Calculated properties

Task: estimate the r²SCAN result for Co4NiIn5 in P4/mmm.
Answer: n(In 5p) per atom summed over filled states 2.4 and occupied In 5p band center relative to the Fermi level -4.07 eV

Task: estimate the r²SCAN result for PbZrV2O8 in P-3m1.
Answer: n(V 3d) per atom summed over filled states 2.9, occupied V 3d band center relative to the valence band maximum -2.88 eV, n(O 2p) per atom summed over filled states 4.8 and occupied O 2p band center relative to the valence band maximum -1.92 eV

Q: What does r²SCAN give for Ni4ZnAl3 in P4/mmm?
A: The n(Ni 3d) per atom summed over filled states is 9.0, the occupied Ni 3d band center relative to the Fermi level is -2.27 eV, the n(Zn 3d) per atom summed over filled states is 10, the occupied Zn 3d band center relative to the Fermi level is -7.52 eV, the n(Al 3p) per atom summed over filled states is 2.5 and the occupied Al 3p band center relative to the Fermi level is -4.57 eV.

Q: What does r²SCAN give for CeTi2O6 in C2/c?
A: The n(O 2p) per atom summed over filled states is 4.8 and the occupied O 2p band center relative to the valence band maximum is -1.96 eV.

Task: estimate the r²SCAN result for MnFeRu2 in Imm2.
Answer: n(Mn 3d) per atom summed over filled states 5.6, occupied Mn 3d band center relative to the Fermi level -2.78 eV, n(Fe 3d) per atom summed over filled states 6.6, occupied Fe 3d band center relative to the Fermi level -3.06 eV, n(Ru 4d) per atom summed over filled states 7.4 and occupied Ru 4d band center relative to the Fermi level -2.86 eV

Task: estimate the r2SCAN+U result for Fe2V3P6O24Te in P1.
Answer: n(O 2p) per atom summed over filled states 5.0, occupied O 2p band center relative to the valence band maximum -4.56 eV, n(Te 5s) per atom summed over filled states 1.7, occupied Te 5s band center relative to the valence band maximum -9.73 eV, n(Te 5p) per atom summed over filled states 1.7 and occupied Te 5p band center relative to the valence band maximum -7.28 eV

Task: estimate the r2SCAN+rVV10 result for C11H14Cl2O in P21.
Answer: n(Cl 3p) per atom summed over filled states 5.1 and occupied Cl 3p band center relative to the valence band maximum -2.64 eV

Q: What does r²SCAN give for LiZnGaF6 in P4_2nm?
A: The n(Zn 3d) per atom summed over filled states is 10, the occupied Zn 3d band center relative to the valence band maximum is -2.43 eV, the n(Ga 4s) per atom summed over filled states is 0.4, the occupied Ga 4s band center relative to the valence band maximum is -5.70 eV, the n(Ga 4p) per atom summed over filled states is 0.5 and the occupied Ga 4p band center relative to the valence band maximum is -3.66 eV.

Q: What does r2SCAN+U give for ZnNi3B4O10 in P1?
A: The n(O 2p) per atom summed over filled states is 5.1 and the occupied O 2p band center relative to the valence band maximum is -3.60 eV.

Q: What does r²SCAN give for Pd6Au5In in Cmmm?
A: The n(Pd 4d) per atom summed over filled states is 9.4, the occupied Pd 4d band center relative to the Fermi level is -2.20 eV, the n(Au 5d) per atom summed over filled states is 9.7, the occupied Au 5d band center relative to the Fermi level is -3.91 eV, the n(In 5s) per atom summed over filled states is 1.1 and the occupied In 5s band center relative to the Fermi level is -6.22 eV.

Q: What does r²SCAN give for AgBiF4 in I4_1/amd?
A: The n(F 2p) per atom summed over filled states is 5.6 and the occupied F 2p band center relative to the valence band maximum is -4.05 eV.

Task: estimate the r²SCAN result for ScTi2Sn in Cmcm.
Answer: n(Sc 3d) per atom summed over filled states 1.8, occupied Sc 3d band center relative to the Fermi level -1.62 eV, n(Ti 3d) per atom summed over filled states 2.9, occupied Ti 3d band center relative to the Fermi level -1.30 eV, n(Sn 5s) per atom summed over filled states 1.4 and occupied Sn 5s band center relative to the Fermi level -7.82 eV